Simulation summary

## Ga3Al3B2P8 (space group R3m), Se substituting for P (site 1 of 8), 1 in 24
DFT (LDA) results
remark: doubtful: the k-mesh, or the interpolation on it, may be too coarse
net spin moment of the cell: 0.244 μB
largest spin moment on one atom: 0.013 μB

## hexagonal Ni₃In, Pb_In, 1 in 6
rVV10 results
remark: doubtful
net spin moment of the cell: 1.893 μB

## MgCu₂SiS₄ (space group Pmn2₁), Sb_Mg, 1 in 4
PBEsol+U results
net spin moment of the cell: 0.998 μB
largest spin moment on one atom: 0.287 μB

## 2H-GaS, vanadium-for-S substitution, 1 in 16
DFT (r2SCAN) results
remark: doubtful: the moment doesn't fit the electron count, so bands are partly filled on this k-mesh
net spin moment of the cell: 4.625 μB
largest spin moment on one atom: 3.183 μB